Calculated properties

| Formula | Case | Functional | Remark | Segregation energy relative to the most stable site in bulk Rh (negative = favourable) [eV] |
|---|---|---|---|---|
| B diffusion along the Σ5 (001) twist grain boundary in fcc Rh | - | RPBE | the same calculation in r2SCAN missed its lab check; may depend on the cell's width | -0.84 |
| N diffusion along the coincidence interface of Rh(111) with N-terminated TiN(111) | 16:13 lattice match, 13.9° rotation, strains of -0.4% and -0.4% in TiN | RPBE | the same calculation in r2SCAN missed its lab check; an idealized interface | -0.53 |
| W diffusion along the coincidence interface of Rh(111) with Ta-terminated WC-type TaN(0001) | matched at 16:13 surface cells, rotated by 13.9°, TaN strained by 1.5% and 1.5% | RPBE | the same calculation in r2SCAN missed its lab check; an idealized interface; metastable, as the host can rebuild around the defect | 0.19 |
| P hopping along the coincidence-site interface of Rh(111) with Si-terminated cubic 3C-SiC(111) | 4:3 lattice match, 30° rotation, strains of 0.7% and 0.7% in SiC | PBEsol | the same calculation in r2SCAN missed its lab check; an idealized interface | -0.40 |